{"formula": "reaction Ru(cod)(CO)3* + O* → Ru(cod)(CO)2* + CO2* on Ru(0001)", "case": "cod: 1,5-cyclooctadiene", "xc": "harmonic transition-state theory on rev-vdW-DF2", "remark": "this method missed its lab check on barriers; a ligand is bound by another atom than usual; only an estimate, as no saddle converged", "200 °C forward rate constant per site at unit coverages, log10(k/s⁻¹)": -7.0, "300 °C forward rate constant per site at unit coverages, log10(k/s⁻¹)": -3.3, "400 °C forward rate constant per site at unit coverages, log10(k/s⁻¹)": -0.8}
{"formula": "SF6 on amorphous InGaZnO4 with 6.9 OH/nm²", "case": "molecular adsorption, coverage 0.86 nm⁻²", "xc": "r2SCAN+rVV10", "remark": "one small patch, and a learned potential made the glass; the surface is metastable, as it has a lower form", "Q_Bader(adsorbate), net [e]": -0.04, "vacuum-level change caused by the adsorbate [eV]": -0.05}